According to r²SCAN+rVV10, R32 Ni3Se2(10-11)/C2/m AlNbO4(001) (remark: this method failed a lab check: work of separation) has a work of separation of 0.41 J/m².

At the dielectric-dependent PBE0 level, a Si channel with an a-Al0.5Hf0.5O1.07N0.46 dielectric (remark: a learned potential made the glass; this method failed its lab check) shows a theoretical insulator gap of 4.773 eV.

At the r²SCAN+rVV10 level, P21/m HfTe3(001)/Fm-3m CaTe(100) shows a shortest distance across of 3.61 Å and an interface dipole of 0.16 eV.

At the r²SCAN+rVV10 level, P-3m1 Ca(OH)2(0001)/Fm-3m Cu(100) (remark: this method missed its lab check) shows a static permittivity of the film along the normal of 4.32.